Simulation summary

| formula | space group | system | theory | remark | result |
|---|---|---|---|---|---|
| Nb3Rh | Pm-3n, no. 223 | +2% biaxial strain in the (111) plane, other dimensions held | MACE-MPA-0 (machine-learned potential) | without LO-TO splitting | top optical phonon 224 cm-1 |
| NbOCl2Br | C2/m | - | GW (G0W0 from r2SCAN) | - | calculated smallest direct gap 4.088 eV |
| Ir2SbAsSe2 | P2_1, no. 4 | -2.25% uniaxial strain along [001], other dimensions held | PET-OMAD-S (machine-learned potential) | - | energy relative to the unstrained cell 8.910 meV/atom; uniaxial stress, positive in tension -6.956 GPa |
| Si7C | I-42m | at 2.5 GPa | sX-LDA | - | calculated band gap 0.62 eV |